First-principles data

In2Au2Ca, film with its surfaces parallel to the (100) planes, thickness: approx. 9 Å, indexing: ordered cell | HSE06 | calculated band gap 0.00 eV